DFT results

RPBE//rev-vdW-DF2 run on dissociation of adsorbed CH2NH into adsorbed CH2N and H on Si/Ti-terminated C54 TiSi2(131) (a < b < c setting) (remark: not checked against measurements) finished: ΔE_rxn (species adsorbed separately) = -0.10 eV
transition-state theory on HSE06-D3(BJ)//r²SCAN+rVV10 run on amorphous Si3N4 with 4.3 NH2 and 4.3 NH per nm², (cyclopentadienyl)tris(dimethylamido)zirconium adsorbed, 1.16 nm² cell, gas at 10 Pa (remark: not checked against measurements; one patch of a glass that a learned potential made; the slab has a lower form) finished: log₁₀ of the equilibrium fractional surface coverage of the undissociated molecule at 250 °C, reactions excluded = -4.3
HSE06//r²SCAN+rVV10 run on hydroxylated rutile SnO2(110), with 4.7 terminal OH and 4.7 bridging OH per nm², after replacing 2.3 OH per nm² by Cl, reaction OH(surface) + HCl(g) → Cl(surface) + H2O(g), 1.29 nm² cell (remark: not checked against measurements; sensitive to the slab's thickness) finished: average reaction energy from zero to this coverage = -0.35 eV, mean reaction energy between 0.8 nm⁻² and this coverage = -0.33 eV
ωB97M-V//ωB97X-D3(BJ) run on gas-phase dissociation TaCl4(dmae)⁻ → TaCl3(dmae) + Cl⁻, dmae: 2-dimethylaminoethoxo (remark: not checked against measurements) finished: energy of dissociation at 0 K = 2.28 eV
r²SCAN+rVV10 run on m-ZrO2 (001) slab in vacuum (P21/c, 2 cation layers), 2 H2O adsorbed on each surface per 27 Å² cell (remark: not checked against measurements) finished: average bond distance in metal layer 1 counting inward from the surface (mean of top and bottom) = 2.146 Å
scalar-relativistic r²SCAN run on K + Ag system (two neutral atoms in free space), screened-to-unscreened ratio of the internuclear potential, for the lowest state found (remark: not checked against measurements) finished: Coulomb screening function at an internuclear distance of 0.6 Å = 0.0432, Coulomb screening function at an internuclear distance of 0.7 Å = 0.0296, Coulomb screening function at an internuclear distance of 0.8 Å = 0.0199, Coulomb screening function at an internuclear distance of 0.9 Å = 0.0137, Coulomb screening function at an internuclear distance of 1 Å = 0.00969, Coulomb screening function at an internuclear distance of 1.1 Å = 0.00697
r²SCAN+rVV10 on rev-vdW-DF2 geometries run on pristine W(110), ordered monolayer of the phosphonic acid C11H25O3P (R-PO(OH)2 → RPO3H* + ½ H2, R = undecyl), coverage 4.72 molecules nm⁻², 1 per surface cell (remark: this kind of calculation missed its lab check; such changes were mostly too negative) finished: work function shift ΔΦ on coating = -3.19 eV
PBEsol on r²SCAN geometries run on Al on Ta's site in amorphous Ta50Si20N30, mean over sites (remark: not checked against measurements; a learned potential made the glass; some hops end in hardly any well; sites were chosen for an easy hop of the host's atom) finished: hopping barrier to a neighbouring vacant Ta site = 0.53 eV, ΔQ relative to Ta self-diffusion (ΔEm − Eb, vacancy mechanism, Eb > 0 for attraction) = -1.56 eV
RPBE on rescaled PBEsol geometries run on cobalt (space group No. 225) (remark: not checked against measurements) finished: area-normalized bulk ballistic conductance G_bal/A along [110] at 300 K = 1.59 ×10¹⁵ S/m²
B2GP-PLYP-D3(BJ)//ωB97X-D3(BJ) run on gaseous CFCl3, name: trichlorofluoromethane (remark: not checked against measurements) finished: adiabatic ionisation energy (cation relaxes to weakly associated fragments) = 11.07 eV, adiabatic electron affinity EA_ad (pronounced bond stretching in the anion) = 0.90 eV, VDE at the anion's greatly elongated equilibrium geometry = 2.88 eV
ωB97M-V/SMD//B3LYP-D4 with no outer waters run on [Ge(C6H4O2)2(H2O)2](aq), octahedral, singlet, ligand bound by 4 phenolic O; ligand, in any protonation state: catecholate finished: E_HOMO = -8.054 eV, E_LUMO (possibly a diffuse state) = 0.581 eV, gas-to-solution transfer energy (continuum solvent model) = -163.7 kJ/mol, electric dipole moment = 13.48 D
B2GP-PLYP-D3(BJ)//ωB97X-D3(BJ) run on gas-phase ion-pair formation e⁻ + SnCl4(NCMe) → SnCl4⁻ + MeCN⁺ + e⁻, NCMe: acetonitrile (remark: not checked against measurements) finished: reaction threshold energy from thermochemistry at 0 K = 9.93 eV
LC-ωPBE-D3(BJ)/SMD//B3LYP-D4 with no outer waters run on aqueous conversion of [VCl(H2O)5]²⁺ (octahedral, triplet) to [VCl(H2O)6]²⁺ (capped trigonal prismatic, triplet), atom balance closed with H2O(liq) (remark: not checked against measurements) finished: ΔG° at 25 °C = 48.2 kJ/mol
rev-vdW-DF2 run on an adlayer of atomic F on Ni/Si-terminated NiSi(111), 1.16 nm² cell (remark: not checked against measurements; the surface itself rearranges; at best metastable in rev-vdW-DF2; lies above a mixture of thinner and denser layers in rev-vdW-DF2; may be far too high, as forms that rebuild the surface were set aside) finished: mean reaction energy per adsorbate for forming the adlayer from F2(g), at 13.0 nm⁻² = -3.71 eV
transition-state theory on rev-vdW-DF2//r²SCAN+rVV10 run on α-AlF3(01-12) at its fivefold-coordinated site, ligand transfer F* + GeCl4 → Cl* + GeFCl3, which hands Cl to a top Al atom (originally bonded to 5 F), 1.92 nm² surface cell (remark: r2SCAN+rVV10 missed its lab check on barriers; a lower path may exist; the products lie above the transition state) finished: log10 of the rate per empty site in s⁻¹ for gas-phase reactant at 1 Torr crossing the barrier at 150 °C = 0.2, log10 of the rate per empty site in s⁻¹ for gas-phase reactant at 1 Torr crossing the barrier at 250 °C = 0.2, log10 of the rate per empty site in s⁻¹ for gas-phase reactant at 1 Torr crossing the barrier at 350 °C = 0.3, log10 of the kinetic constant in s⁻¹ for the adsorbed molecule passing over the barrier at 150 °C = 6.2, log10 of the kinetic constant in s⁻¹ for the adsorbed molecule passing over the barrier at 250 °C = 7.3, log10 of the kinetic constant in s⁻¹ for the adsorbed molecule passing over the barrier at 350 °C = 8.0
B3LYP-D4/C-PCM with no outer waters run on [Sb(OH)6]⁻(aq), octahedral, spin multiplicity 1 finished: O–H bond length for the most positively charged H = 0.970 Å, E_ZPE = 206.2 kJ/mol, harmonic νs(Sb–L) = 555 cm-1, coordination number of Sb = 6